Calculated properties

OH/NH-terminated β-Si₃N₄(0001) with 6.0 OH nm⁻² and 6.0 NH nm⁻², N atom (in C8H25N4Zr; bonded to 2 C and Zr; accepting an H bond from O; one of 3 alike) of reacted Zr(NMe2)4 (turned into C8H25N4Zr (with H from the slab, on O)), at a coverage of 0.67/nm²
functional: r2SCAN ΔSCF on r2SCAN+rVV10 geometries
remark: its lab check passed, but had no case like this; the surface is metastable, as it has a lower form; other products may be lower
N 1s core ionization energy (relative to the vacuum level of the surface with no adsorbate, calibrated using one experimental peak): 403.36 eV
N 1s CLS relative to the substrate component: 0.53 eV
initial-state part of BE(N 1s) − BE(substrate N 1s): 0.23 eV
ΔBE_final(N 1s) vs. substrate peak: 0.30 eV

monoclinic zirconium(IV) oxide (space group P2₁/c), Cr replacing Zr (Cr_Zr), charge -1, spin 3/2, about C1 symmetry, nucleus: Cr with 6 O at 1.93 to 2.23 Å, part of the defect and with the most spin
functional: hybrid DFT (HSE06)
remark: not checked against measurements
CQ(⁵³Cr): 6.37 MHz
asymmetry parameter η: 0.35

gas-phase reaction ZnMePh → ZnMe + Ph
functional: a collision-limit estimate on r2SCAN-D4//PBE0-D3(BJ)
remark: not checked against measurements
log10 of an upper bound on the high-pressure rate constant in s⁻¹ at 200 °C: -17.2
log10 of an upper bound on the high-pressure rate constant in s⁻¹ at 300 °C: -11.0
log10 of an upper bound on the high-pressure rate constant in s⁻¹ at 400 °C: -6.6

amorphous In-Ga oxide (In:Ga = 1:1), O atom (bonded to 3 In and 1 Ga; 2.46 Å from the defect) at an O vacancy (charge 0; the missing O was bonded to 3 In and 1 Ga; nearest metals Ga at 1.6 Å, In at 2.1 Å, In at 2.3 Å, In at 2.6 Å and In at 3.2 Å)
functional: LAK on r2SCAN geometries
remark: such values missed their lab check; a learned potential made the glass
oxygen-17 quadrupolar coupling C_Q: 3.81 MHz

zinc-blende GaAs (space group F-43m), Sn on Ga's site next to a vacancy of As, net spin 0 μB at charge 0 and 1 μB at charge -1
functional: DD-r2SCAN
remark: the same atoms are lower as another defect; other motions may carry the capture; such barriers missed their lab check, and real ones can be far lower
Marcus barrier height for hole trapping at the defect with charge -1: 0.27 eV

association complex formed by ScH₂Cl and BH₃ in the gas phase before they exchange ligands to yield ScH₃ and BH₂Cl, multiplicity: singlet
functional: PBE0-D3(BJ)//ωB97X-D3(BJ)
remark: not checked against measurements
enthalpy relative to the separated reactants at 298 K: -262.5 kJ mol⁻¹

gas-phase DEA of Mg(OH)(acac) giving the Mg(OH)⁻ anion and a neutral acac radical, acac: acetylacetonato
functional: B2GP-PLYP-D3(BJ)//ωB97X-D3(BJ)
remark: not checked against measurements
thermodynamic threshold energy at 0 K: 4.21 eV

2-atom Pt cluster on the hydroxylated m-HfO₂ (1̄11) surface, with terminal and bridging OH coverages of 2.3 and 2.3 nm⁻², lowest-energy structure found, unreacted with the surface
functional: DFT (PBEsol)
remark: the same calculation in r2SCAN+rVV10 missed its lab check; rests on an intact structure that is metastable against reacting with the surface; the program warned about an electronic state
cohesive energy per atom of the adsorbed cluster, including its bonding to the surface, vs. free atoms (positive = bound): 3.68 eV

non-crystalline In–Ga–Zn oxide with [In]:[Ga]:[Zn] = 3:1:1, O atom (of a hydroxyl; neighbours Zn at 2.10 Å (which has 3 O), In at 2.30 Å (6 O), In at 2.36 Å (6 O); H at 0.981 Å; 0.98 Å from the defect) at interstitial H (charge -1; as a hydroxyl; nearest metals In at 2.6 Å, Zn at 2.8 Å, In at 2.8 Å, In at 2.9 Å and In at 3.0 Å)
functional: DFT (r2SCAN)
remark: not checked against measurements; a learned potential made the glass; it may ionize in a larger cell; metals trap two of the electrons, and in HSE06 such forms are almost never as stable as charge +1; includes a lasting rearrangement of the glass; without the cell's charged background, about 0.2 eV higher per unit of positive charge; with the core hole its sign may differ
initial-state ΔBE(O 1s) vs. the O mean in the defect-free film: 0.50 eV
initial-state contribution to the O 1s binding energy shift, referenced to the same atom with no defect present: 0.68 eV

interstitial Ca in PSG, P/Si = 0.125, q = +1, EF = Eg/2 above the VBM, average of the lowest-energy sites of all cells
functional: r2SCAN+rVV10 on r2SCAN geometries
remark: not checked against measurements; the glass is a bond-switching model; charge or spin leaves the guest in some cells
solution energy relative to bulk Ca: -1.81 eV
E_sol vs. isolated Ca atom: -4.04 eV

orthorhombic Hf₀.₅Zr₀.₅O₂(100) slab supported on non-crystalline SiO₂, added Cl atom (bonded to 1 Hf at 2.47 Å and 1 Zr at 2.52 Å with an angle of 103°; 0.1 Å into the amorphous SiO2 from the interface) at an O vacancy with added Cl (charge -1; 0.1 Å into the amorphous SiO2 from the interface) in a stack
functional: HSE06 ΔSCF
remark: atoms' shifts narrowly missed their lab check; one small model of the interface; the alloy is an ordered stand-in; includes a wider rearrangement of the stack; atoms move off their sites
core-level Cl 2p3/2 binding energy (from the valence band maximum of orthorhombic Hf0.5Zr0.5O2, calibrated to one measured line): 195.29 eV

Ge(100)-(2×1), with one OH and one H on each dimer, and every OH on the same side of the row, surface Ge atom (bonded to O and 2 Ge, and to F of the adsorbate; 1.5 Å below the adsorbate-free surface's top heavy atom) beside reacted F2 (split into 2 × F (on Ge)), coverage 0.78 per nm²
functional: r2SCAN+rVV10
remark: other products may be lower
Ge–O bond length: 1.81 angstrom
minimum Ge–Ge bond length: 2.44 angstrom
maximum bond distance r_max(Ge–Ge): 2.46 angstrom
d(Ge–F_ads): 1.75 angstrom